First-principles data

Formula, Symmetry, Case, expt., Theory, Remark, Result
L12 Ni3Fe, Pm-3m, +1% uniaxial strain along [001], "unstrained Ni3Fe (Cu3Au type, Pm-3m): ordered moment 2.99 μB (for Fe, ordered state)", r2SCAN+rVV10, -, density of states within about 0.2 eV of the Fermi level 0.575 states/eV per atom; mean Fermi velocity 3.859 10⁵ m/s; spin polarisation near the Fermi level -57.89 %; largest spin moment on one atom 3.108 μB
HfSTe, -, "sheet, biaxial in-plane strain ε = +0.5%", -, PBEsol, without LO-TO splitting, top optical phonon 291 cm-1
tetragonal Si3Sn, P-4m2, -, -, MACE-MPA-0 (machine-learned potential), without LO-TO splitting, top optical phonon 397 cm-1
ZrVSi2, Pmmm, -, -, PBEsol, -, density 5.465 g/cm³; mean distance to the nearest neighbour 2.637 Å; lattice constant a 3.586 Å; lattice constant b 3.868 Å; lattice constant c 4.344 Å; mean distance from the V site to its 12 nearest neighbours 2.787 Å